Calculated properties

1. potassium palladium(II) chloride (P4/mmm, no. 123): r2SCAN+rVV10 shifted to the HSE06 gap ordinary refractive index at 589 nm 1.84, refractive index for 589 nm light polarised parallel to the c-axis 1.61 [experiment: refractive index 1.715 (at 589 nm, in the basal plane), refractive index 1.523 (at 589 nm, along c)]
2. NbSBr (F-43m): r²SCAN nearest-neighbour bond length d(Nb–S) 2.41 Å, nearest-neighbour bond length d(Nb–Br) 2.83 Å
3. CoCrSe3 (Cmc21): HSE06 calculated VBM–CBM gap 0.00 eV
4. HfZrNi4Al2 (P-6m2): r²SCAN mean Bader charge on hafnium atoms 1.67 e, mean Bader charge on zirconium atoms 1.64 e, mean Bader charge on nickel atoms -1.63 e, mean Bader charge on aluminum atoms 1.62 e
5. Zn3Ga2Cr12Se24 (I-4m2): r²SCAN formation enthalpy -0.84 eV/atom
6. Ag3MnI2F6 (C2/m): r2SCAN+U μ_0M_s 0.14 T, spin polarization at the Fermi level 19 %
7. AgMo2Hf3 (P4/mmm, no. 123): r²SCAN average Bader volume per Hf atom 15.4 Å³, average Bader volume per Mo atom 21.7 Å³, average Bader volume per Ag atom 22.9 Å³
8. Mg5YLa2 (I4/mmm, no. 139): r²SCAN unscreened Drude plasma frequency ħω_p 2.92 eV, minimum unscreened plasma energy over polarizations 2.43 eV, energy of the lowest-lying plasmon 10.89 eV, plasmonic FOM (−Re ε/Im ε) at 633 nm 0.25, solar absorptance of an opaque sample 38 %, visible light transmission (VLT) through a 10 nm film 23 %